BaMgS₂O₈ (R3̄), +2.4% biaxial strain parallel to (101̄0) by r²SCAN (remark: without LO-TO splitting) -> highest-frequency Γ mode without LO–TO splitting 1158 1/cm
SrCaMgSe₃ (C2/c) by PET-OMat-S (machine-learned potential) -> Debye temperature (elastic) 295.7 K
Zr4MgSn (I422) by PET-OMat-S (machine-learned potential) -> lowest q = 0 optical phonon frequency ν_opt (minus sign if imaginary) 12.71 1/cm
SrPbSe₂ (R3̄m), same cell size and shape as BaPbSe₂ by WC -> calculated bandgap energy 1.35 eV
CuBS2 (I-42d) by PET-OMAD-S (machine-learned potential) -> mean atomic volume 13.7 Å3/atom
Ga₂Te₅ (digallium pentatelluride) (I4/m) by PET-OMAD-S+D3(BJ) (machine-learned potential) -> heat of formation -0.19 eV per atom
CaMgAu2Zn (F222) by MACE-MPA-0 (machine-learned potential) -> mean atomic volume 21.4 Å3/atom
CsK₂SbO₄ (I4̄2m), at a pressure of 5 GPa by PBEsol -> static k value 8.3